First-principles data

We ran LAK ΔSCF on r2SCAN geometries on a Si atom (bonded to 3 O at 1.64 to 1.65 Å and 1 N at 1.67 Å; bonded to the added N; 3.6 Å into the amorphous SiO2 from the electrode's outer plane) at N on O's site (2.1 Å into the amorphous SiO2 from the electrode's outer plane) in a stack of amorphous HfO2 and amorphous SiO2 between TiN(001) electrodes with 1.7 more O per nm² (remark: atoms' shifts narrowly missed their lab check; one small model of the interface; the stack has a lower, rebuilt form; the shift's zero is unsure by a few tenths of an eV; the frozen core made Si's shifts 12% too large in test molecules) and found that its Si 2p core-level shift relative to the mean binding energy 3 to 5.5 Å from the metal in defect-free amorphous SiO2 is -1.47 eV.
When an ordered monolayer of the alkene C6H12 (C-H* + R-CH=CH2 → C-CH2CH2R*, R = butyl) on diamond(111) fully terminated by H, one H per top-layer C atom (5.21 × 10¹⁴ molecules/cm², 2 per cell) is calculated with r2SCAN+rVV10 on rev-vdW-DF2 geometries (remark: not checked against measurements), the energy change per molecule on reaction of the gas with the uncoated surface (negative if energy is released) is -0.70 eV.